[r²SCAN] RhAl (CsCl prototype), Σ3 (111)[11̄0] symmetric tilt grain boundary, W on Rh site, area per solute atom of 0.61 nm² (remark: not checked against measurements; the fracture surfaces are metastable): Rice-Wang change in the work of separation per solute atom (negative if embrittling) (solute left where the cleavage finds it) = 0.75 eV, change in the work of separation per area (solute left where the cleavage finds it) = 0.20 J/m², free-surface segregation energy from a substitutional site in bulk RhAl (negative if bound) (solute left where the cleavage finds it) = -0.11 eV
[r2SCAN+rVV10 on rescaled PBEsol geometries] RuAl (space group #221), (4 4 1̄) facet, miscut from (110), not reconstructed, second most favorable edge in PBEsol at the middle of the chemical potential range, most undercoordinated atom Ru with 7 neighbors, 0.5 Al atoms per period short of the bulk-plus-terrace count (remark: not checked against measurements; run without spin, though a magnetic state lies lower): work function = 4.84 eV